Relaxed structures from a DFT study of H2 adsorbed on Mo(110) precovered with 1.7 PhMe per nm²

They can include metastable forms and reference structures, such as a clean host or a free molecule. Learned potentials proposed many of the starting structures, and made any amorphous part.

A slab (C21H26Mo100), relaxed in rev-vdW-DF2 with the first 50 atoms held:
147
Lattice="13.6343 0 0 -4.5448 12.8545 0 0 0 25" pbc="T T F"
Mo 0 0 6
Mo 2.727 0 6
Mo 5.454 0 6
Mo 8.181 0 6
Mo 10.907 0 6
Mo -0.909 2.571 6
Mo 1.818 2.571 6
Mo 4.545 2.571 6
Mo 7.272 2.571 6
Mo 9.998 2.571 6
Mo -1.818 5.142 6
Mo 0.909 5.142 6
Mo 3.636 5.142 6
Mo 6.363 5.142 6
Mo 9.089 5.142 6
Mo -2.727 7.713 6
Mo 0 7.713 6
Mo 2.727 7.713 6
Mo 5.454 7.713 6
Mo 8.181 7.713 6
Mo -3.636 10.284 6
Mo -0.909 10.284 6
Mo 1.818 10.284 6
Mo 4.545 10.284 6
Mo 7.272 10.284 6
Mo 0.909 1.286 8.226
Mo 3.636 1.286 8.226
Mo 6.363 1.286 8.226
Mo 9.089 1.286 8.226
Mo 11.816 1.286 8.226
Mo 0 3.856 8.226
Mo 2.727 3.856 8.226
Mo 5.454 3.856 8.226
Mo 8.181 3.856 8.226
Mo 10.907 3.856 8.226
Mo -0.909 6.427 8.226
Mo 1.818 6.427 8.226
Mo 4.545 6.427 8.226
Mo 7.272 6.427 8.226
Mo 9.999 6.427 8.226
Mo -1.818 8.998 8.226
Mo 0.909 8.998 8.226
Mo 3.636 8.998 8.226
Mo 6.363 8.998 8.226
Mo 9.089 8.998 8.226
Mo -2.727 11.569 8.226
Mo 0 11.569 8.226
Mo 2.727 11.569 8.226
Mo 5.454 11.569 8.226
Mo 8.181 11.569 8.226
Mo -0.889 2.575 10.449
Mo 4.547 2.561 10.438
Mo 6.369 5.14 10.433
Mo 0.007 7.708 10.444
Mo 1.832 10.289 10.448
Mo 4.548 10.267 10.449
Mo -1.814 12.84 10.438
Mo 6.368 12.847 10.434
Mo -0.003 0.015 10.462
Mo 5.442 -0.001 10.458
Mo 8.175 0.001 10.476
Mo 1.829 2.554 10.469
Mo 7.258 2.587 10.453
Mo 10.015 2.562 10.463
Mo 0.89 5.142 10.453
Mo 3.632 5.144 10.476
Mo 9.094 5.134 10.459
Mo 11.812 5.129 10.45
Mo -2.715 7.709 10.462
Mo 2.723 7.727 10.456
Mo 5.463 7.709 10.466
Mo 8.189 7.709 10.451
Mo -0.89 10.273 10.472
Mo 7.257 10.285 10.462
Mo 9.982 10.298 10.456
Mo 0.928 1.259 12.591
Mo 9.074 1.314 12.579
Mo 0.013 3.842 12.574
Mo 2.715 3.874 12.579
Mo 8.198 3.85 12.589
Mo 10.905 3.868 12.583
Mo 4.585 6.432 12.573
Mo 7.283 6.419 12.585
Mo 9.989 6.422 12.589
Mo -1.873 9.02 12.607
Mo 3.649 8.987 12.587
Mo 6.397 8.984 12.588
Mo 9.109 8.956 12.598
Mo 2.733 11.543 12.565
Mo -2.704 11.557 12.572
Mo 0.017 11.557 12.586
Mo 3.659 1.283 12.688
Mo 6.391 1.253 12.748
Mo 11.823 1.273 12.69
Mo 5.466 3.843 12.7
Mo -0.893 6.431 12.685
Mo 1.859 6.402 12.745
Mo 0.903 8.98 12.701
Mo 8.217 11.545 12.742
Mo 5.479 11.555 12.689
C 10.253 0.512 14.583
C 3.923 3.153 14.602
C -0.691 8.165 14.588
C 12.695 0.298 14.816
H 9.371 1.144 14.844
C 6.36 2.89 14.846
C 1.758 7.969 14.82
C 4.881 0.885 14.898
C 11.541 1.17 14.865
C 6.218 1.443 14.937
C 3.724 1.724 14.869
H 3.045 3.787 14.862
C 5.224 3.777 14.885
C 0.319 5.929 14.875
C 1.645 6.519 14.926
C -0.857 6.741 14.874
H -1.583 8.784 14.852
C 0.595 8.83 14.869
C 6.702 11.122 14.907
C 8.027 11.704 14.931
C 5.532 11.941 14.874
H 0.015 0.725 15.158
H 7.322 3.306 15.175
H 0.231 4.887 15.207
H 2.705 8.399 15.178
H 2.802 1.385 15.345
H 4.601 5.817 15.311
H -1.783 6.373 15.32
H 6.605 10.087 15.254
H 4.607 11.586 15.334
H 0.219 12.715 15.256
H 7.006 0.87 15.433
H 10.796 3.133 15.415
H 2.437 5.971 15.44
H 8.836 11.141 15.402
H 6.313 5.485 15.641
H -0.248 10.69 15.558
C 11.568 2.406 15.729
H 12.549 2.905 15.667
C 5.302 5.05 15.69
H 1.535 10.601 15.692
C 0.601 10.024 15.79
H 11.378 2.151 16.79
H 5.056 4.86 16.753
H 0.498 9.706 16.846
H 8.838 8.774 18.405
H 8.307 9.018 18.875

A slab (C21H26Mo100), relaxed in rev-vdW-DF2 with the first 50 atoms held:
147
Lattice="13.6343 0 0 -4.5448 12.8545 0 0 0 25" pbc="T T F"
Mo 0 0 6
Mo 2.727 0 6
Mo 5.454 0 6
Mo 8.181 0 6
Mo 10.907 0 6
Mo -0.909 2.571 6
Mo 1.818 2.571 6
Mo 4.545 2.571 6
Mo 7.272 2.571 6
Mo 9.998 2.571 6
Mo -1.818 5.142 6
Mo 0.909 5.142 6
Mo 3.636 5.142 6
Mo 6.363 5.142 6
Mo 9.089 5.142 6
Mo -2.727 7.713 6
Mo 0 7.713 6
Mo 2.727 7.713 6
Mo 5.454 7.713 6
Mo 8.181 7.713 6
Mo -3.636 10.284 6
Mo -0.909 10.284 6
Mo 1.818 10.284 6
Mo 4.545 10.284 6
Mo 7.272 10.284 6
Mo 0.909 1.286 8.226
Mo 3.636 1.286 8.226
Mo 6.363 1.286 8.226
Mo 9.089 1.286 8.226
Mo 11.816 1.286 8.226
Mo 0 3.856 8.226
Mo 2.727 3.856 8.226
Mo 5.454 3.856 8.226
Mo 8.181 3.856 8.226
Mo 10.907 3.856 8.226
Mo -0.909 6.427 8.226
Mo 1.818 6.427 8.226
Mo 4.545 6.427 8.226
Mo 7.272 6.427 8.226
Mo 9.999 6.427 8.226
Mo -1.818 8.998 8.226
Mo 0.909 8.998 8.226
Mo 3.636 8.998 8.226
Mo 6.363 8.998 8.226
Mo 9.089 8.998 8.226
Mo -2.727 11.569 8.226
Mo 0 11.569 8.226
Mo 2.727 11.569 8.226
Mo 5.454 11.569 8.226
Mo 8.181 11.569 8.226
Mo 5.448 0.001 10.443
Mo 10.907 0 10.425
Mo -0.908 2.573 10.442
Mo 7.271 2.573 10.444
Mo 0.905 5.136 10.443
Mo 2.728 7.713 10.438
Mo 8.184 7.708 10.443
Mo -3.634 10.284 10.444
Mo 8.168 0.013 10.469
Mo 13.612 0.012 10.463
Mo 1.814 2.576 10.458
Mo 4.562 2.564 10.459
Mo 10.017 2.554 10.462
Mo -1.812 5.14 10.458
Mo 3.628 5.146 10.457
Mo 6.36 5.144 10.455
Mo 9.081 5.135 10.463
Mo 0.007 7.706 10.457
Mo 5.463 7.71 10.464
Mo 10.895 7.727 10.459
Mo -0.906 10.282 10.455
Mo 1.812 10.291 10.464
Mo 4.548 10.288 10.452
Mo 7.288 10.276 10.469
Mo -1.822 12.844 10.463
Mo 9.093 1.28 12.541
Mo 8.174 11.571 12.541
Mo 0.916 1.281 12.637
Mo 3.626 1.297 12.641
Mo 8.172 3.813 12.55
Mo 2.76 3.882 12.554
Mo 5.439 3.893 12.562
Mo 10.901 3.862 12.637
Mo 1.826 6.439 12.6
Mo 4.498 6.441 12.566
Mo 10.013 6.422 12.641
Mo -0.895 6.467 12.554
Mo -1.779 8.997 12.562
Mo 0.937 8.959 12.566
Mo 3.631 8.99 12.596
Mo -2.765 11.547 12.55
Mo 5.459 11.577 12.565
Mo 6.361 1.295 12.735
Mo 11.81 1.277 12.742
Mo 0.013 3.875 12.72
Mo 7.255 6.419 12.718
Mo 6.347 9.008 12.657
Mo 9.1 9 12.735
Mo -0.003 11.551 12.718
Mo 2.742 11.558 12.656
C 4.013 0.115 14.771
C -0.309 1.281 14.777
C 4.855 1.308 14.772
C 0.536 2.471 14.779
C 11.309 2.709 14.776
C 12.151 3.901 14.78
C 8.771 6.392 14.771
C 9.614 7.584 14.771
C 6.75 7.822 14.787
C 7.597 9.011 14.769
C 1.49 11.541 14.787
C 2.329 12.737 14.769
C 6.291 1.202 14.948
C -0.056 3.776 14.934
C 7.343 6.517 14.934
C 9.036 8.903 14.947
C 0.062 11.665 14.934
C 11.889 1.39 14.959
H 2.981 0.221 15.12
H 0.137 0.352 15.149
H 4.409 2.239 15.138
H 1.567 2.365 15.129
H 10.285 2.82 15.147
H 11.709 4.838 15.13
H 9.215 5.455 15.12
H 10.641 7.474 15.138
H 5.723 7.933 15.147
H 7.15 9.94 15.14
H 1.937 10.61 15.147
H 3.353 12.625 15.14
H 0.507 4.573 15.42
H 6.782 5.725 15.43
H -0.497 10.872 15.43
H 8.079 2.215 15.623
H 6.615 3.226 15.631
H -2.799 9.884 15.63
H 9.393 10.925 15.625
H 10.099 0.4 15.662
H 7.002 12.227 15.66
C 11.185 0.397 15.848
C 6.995 2.209 15.823
C 9.75 9.902 15.823
H 11.354 0.633 16.916
H 6.842 1.978 16.894
H 9.585 9.679 16.894
H 1.93 6.016 17.765
H 1.321 6.441 17.872

A slab (C21H24Mo100), relaxed in rev-vdW-DF2 with the first 50 atoms held:
145
Lattice="13.6343 0 0 -4.5448 12.8545 0 0 0 25" pbc="T T F"
Mo 0 0 6
Mo 2.727 0 6
Mo 5.454 0 6
Mo 8.181 0 6
Mo 10.907 0 6
Mo -0.909 2.571 6
Mo 1.818 2.571 6
Mo 4.545 2.571 6
Mo 7.272 2.571 6
Mo 9.998 2.571 6
Mo -1.818 5.142 6
Mo 0.909 5.142 6
Mo 3.636 5.142 6
Mo 6.363 5.142 6
Mo 9.089 5.142 6
Mo -2.727 7.713 6
Mo 0 7.713 6
Mo 2.727 7.713 6
Mo 5.454 7.713 6
Mo 8.181 7.713 6
Mo -3.636 10.284 6
Mo -0.909 10.284 6
Mo 1.818 10.284 6
Mo 4.545 10.284 6
Mo 7.272 10.284 6
Mo 0.909 1.286 8.226
Mo 3.636 1.286 8.226
Mo 6.363 1.286 8.226
Mo 9.089 1.286 8.226
Mo 11.816 1.286 8.226
Mo 0 3.856 8.226
Mo 2.727 3.856 8.226
Mo 5.454 3.856 8.226
Mo 8.181 3.856 8.226
Mo 10.907 3.856 8.226
Mo -0.909 6.427 8.226
Mo 1.818 6.427 8.226
Mo 4.545 6.427 8.226
Mo 7.272 6.427 8.226
Mo 9.999 6.427 8.226
Mo -1.818 8.998 8.226
Mo 0.909 8.998 8.226
Mo 3.636 8.998 8.226
Mo 6.363 8.998 8.226
Mo 9.089 8.998 8.226
Mo -2.727 11.569 8.226
Mo 0 11.569 8.226
Mo 2.727 11.569 8.226
Mo 5.454 11.569 8.226
Mo 8.181 11.569 8.226
Mo 4.554 2.576 10.44
Mo 9.99 2.572 10.442
Mo 0.91 5.126 10.444
Mo -1.813 5.154 10.45
Mo 2.731 7.703 10.437
Mo -0.928 10.287 10.449
Mo 4.554 10.287 10.438
Mo 9.998 10.274 10.443
Mo 3.627 12.846 10.447
Mo -1.809 12.853 10.444
Mo 5.446 0.022 10.467
Mo 10.901 0.004 10.466
Mo 1.835 2.564 10.474
Mo 7.282 2.55 10.465
Mo 12.711 2.579 10.459
Mo 3.623 5.144 10.453
Mo 6.363 5.138 10.475
Mo 9.107 5.137 10.451
Mo -2.726 7.713 10.469
Mo 0.006 7.703 10.463
Mo 5.442 7.726 10.455
Mo 8.182 7.709 10.453
Mo 1.811 10.29 10.476
Mo 7.277 10.28 10.46
Mo -4.529 12.847 10.455
Mo 11.868 1.24 12.61
Mo 0.854 1.317 12.603
Mo 6.361 1.289 12.587
Mo 5.439 3.848 12.558
Mo 0.011 3.864 12.579
Mo 2.749 3.851 12.584
Mo -0.906 6.426 12.574
Mo 7.287 6.439 12.569
Mo 9.985 6.439 12.597
Mo -1.811 8.984 12.592
Mo 0.887 9.018 12.582
Mo 6.38 8.982 12.594
Mo 9.083 9.001 12.588
Mo 2.76 11.577 12.567
Mo 5.461 11.559 12.568
Mo 8.169 11.556 12.587
Mo 3.618 1.269 12.711
Mo 9.097 1.303 12.692
Mo 10.899 3.854 12.682
Mo 1.845 6.426 12.681
Mo 3.645 8.987 12.685
Mo -2.716 11.563 12.676
Mo 0.035 11.552 12.748
Mo 8.16 3.87 12.753
Mo 4.566 6.41 12.758
C 2.021 0.45 14.588
C 10.725 2.127 14.587
C 2.106 8.325 14.595
C 4.46 0.227 14.847
H 1.131 1.076 14.846
H 11.609 1.492 14.849
C 9.726 4.37 14.823
C 4.547 8.081 14.833
C 3.308 1.101 14.882
C 9.437 1.495 14.882
C 8.282 2.336 14.919
C 10.924 3.562 14.859
C 8.398 3.778 14.941
C 3.078 6.067 14.916
C 4.409 6.635 14.945
C 1.914 6.895 14.865
H 1.224 8.954 14.856
C 3.403 8.96 14.87
C -1.539 11.052 14.861
C -0.208 11.633 14.93
C -2.706 11.879 14.863
H 5.404 0.644 15.217
H 9.82 5.411 15.161
H 5.508 8.503 15.16
H -1.644 10.01 15.19
H 9.407 0.508 15.347
H 7.34 1.909 15.275
H 2.969 5.044 15.282
H 0.991 6.556 15.339
H 2.768 11.008 15.25
H -3.636 11.516 15.306
H -0.598 3.513 15.355
H 7.607 4.361 15.419
H 5.212 6.069 15.424
H 2.488 2.981 15.541
H 0.572 11.077 15.455
H -1.386 5.095 15.617
C 3.471 10.25 15.649
H 4.484 10.681 15.6
H 4.267 2.871 15.69
C 12.102 4.005 15.691
C 3.325 2.306 15.789
H 3.216 10.085 16.714
H 3.211 2.002 16.848
H 11.953 3.747 16.757
